Computed values

Calculations on the S$_{\mathrm{Si}}$–Cl$_{\mathrm{i}}$ pair in Si (charge 0, spin 1/2, about Cs symmetry, nucleus: Si with 4 Si at 2.35 to 2.36 Å, 3.4 Å from the atom with the most spin) with PBEsol on HSE06 geometries (remark: the isotropic part lacks core polarization) yield an isotropic part of the ²⁹Si hyperfine tensor of -24.5 MHz and an axial component b of the ²⁹Si hyperfine tensor (A∥ = a + 2b) of 0.76 MHz.